Computed values

We ran r2SCAN meta-GGA on Zr on Hf's site next to interstitial H in monoclinic HfO2 (space group P21/c) (charge +1, C1 symmetry, local vibrational mode: the 2nd highest of 2, a bend or wag of H across its bond to O) and found that its Δω<sub>harm</sub> (¹⁶O → ¹⁸O at an O site 0.98 Å from the defect H) is -3.3 1/cm.